Simulation summary

DFT-PBEsol gives CaZn<sub>2</sub>GaSi in I4mm a formation energy per atom of -0.4 eV per atom.
SevenNet-0 (machine-learned potential) gives RuRh<sub>2</sub>Zn in I-4m2 a formation energy per atom of 0.0 eV per atom.
DFT (LDA) predicts that KNaAg<sub>2</sub>C<sub>4</sub>N<sub>4</sub> in P2/m (remark: doubtful: it includes the strain energy of another functional's geometry) has a formation energy per atom of 0.1 eV per atom.
MS0 gives K<sub>2</sub>CdThTe<sub>4</sub> in P2/m (remark: doubtful: it includes the strain energy of another functional's geometry) a formation energy per atom of -1.0 eV per atom.
MACE-MPA-0 (machine-learned potential) gives GaAl3AsSb3 in P3m1 a formation energy per atom of -0.2 eV per atom.
Measurements on AuIn (phase not stated) find a formation enthalpy of -0.234 eV/atom (298.15 K). vdW-DF2 gives AuIn in P63/mmc (remark: doubtful: it relaxed to a cell whose proportions differ from the given one's by over 8%) a formation energy per atom of -0.2 eV per atom.
r²SCAN+rVV10 predicts that NaCd<sub>2</sub>GaSe<sub>3</sub>S in Cm has a formation energy per atom of -0.9 eV per atom.
rSCAN gives ZnIn<sub>2</sub>SnP<sub>4</sub> in I-42m (remark: doubtful: it includes the strain energy of another functional's geometry) a formation energy per atom of -0.3 eV per atom.